compound & system & theory & remark & formation energy at the Fermi energy of the electrode, using O$_{2}$ and N$_{2}$ molecules as chemical potential references [eV] \\
\hline
O on N's site in a stack of monoclinic HfO2(010) between TiN(001) electrodes with 7.5 more O per nm² & 4.4 Å inside the electrode from interface 1, at a site bonded to 6 Ti, 9.4×10¹³ per cm² & DFT (PBEsol) & one site in one model; not checked against measurements & -2.01 \\